Calculated properties

| Compound | Space group | System | Method | Remark | Result |
|---|---|---|---|---|---|
| ScAl | Pm-3m | B trapped at a vacancy of Al, B next to 8 Sc and 6 Al | r2SCAN | - | Bader charge of B -1.86 e; Bader volume of B 21.6 Å³ |
| excess boron atom in a-Ti37Al27C36 | - | in one cell, at the highest saddle of the easiest endless path, with nearby atoms Al 2.06, Al 2.10, Ti 2.20, Al 2.31 Å away | r2SCAN | a learned potential made the glass | Bader charge of B -2.95 e; rough partial volume of B 5.1 Å³; largest displacement of a host atom (one of Al) 0.42 Å |